1. Y2ZnSe4 [Fd-3m], (110) surface, ending in half a plane of YSe2 over YZnSe2, from the bulk band edges: r²SCAN+rVV10 ionisation energy 5.95 eV
2. C4H14Br4N2Pb [P-1], (001) surface, ending in half a plane of Pb over 2 Br, 2 H, 2 H and 2 N, from the bulk band edges: HSE06 ionisation energy 5.43 eV
3. ThCr2Si2-type BaCu2S2, (103) face, terminated by Cu over S, from the bulk band edges: HSE06 ionisation energy 4.43 eV
4. Ba3Ga3N5 [#15], (001) face, terminated by a half-occupied layer of Ba over N, from the bulk band edges: HSE06 (remark: The ionisation energy lies outside the usual range, so it may be wrong) ionisation energy 1.93 eV
5. KSmP4O12 [#15], (110) face, terminated by O over Sm, from the bulk band edges: HSE06 (remark: 4f levels left out) ionisation energy 8.41 eV
6. moganite (silicon(IV) oxide), (001) face, terminated by O over Si, from the bulk band edges: HSE06 ionisation energy 10.61 eV [measured: SiO2 (amorphous): ionisation energy = 9.4 eV]
7. RbMnP2O7 [#14], (110) face, terminated by O over a half-occupied layer of Rb2O2 and Rb, from the bulk band edges: r²SCAN+U ionisation energy 6.13 eV
8. Cu2Ga2Te3S [C2], (20-1) surface, ending in Te over Ga, from the bulk band edges: r²SCAN+rVV10 ionisation energy 4.83 eV
9. BiI3-type iron trichloride, (0001) face, terminated by 3 Cl over 2 Fe, from the bulk band edges: HSE06 ionisation energy 8.60 eV
10. AgRuF6 [#148], (10-14) face, terminated by F over F, from the bulk band edges: HSE06 ionisation energy 8.71 eV
11. Cu3PSe3S [#8], (010) face, terminated by CuPSeS over CuSe, from the bulk band edges: HSE06 ionisation energy 6.11 eV
12. RbH2I3O9 [#1], (001) face, terminated by I (out of HI) over O (out of IO2) and O, from the bulk band edges: r²SCAN ionisation energy 5.89 eV
13. β-lithium ammonium sulphate [#33], (010) face, terminated by H over H, NO and 2 H, from the bulk band edges: r²SCAN ionisation energy 6.38 eV
14. TlFe2Se2 [#63], (010) face, terminated by Tl over Se, from the bulk band edges: r²SCAN ionisation energy 2.86 eV
15. Ca2TiO4 [#70], (010) face, terminated by 2 O over Ca, from the bulk band edges: HSE06 ionisation energy 7.70 eV
16. Sr2HfS4 [#55], (010) face, terminated by S over Hf, from the bulk band edges: HSE06 ionisation energy 6.50 eV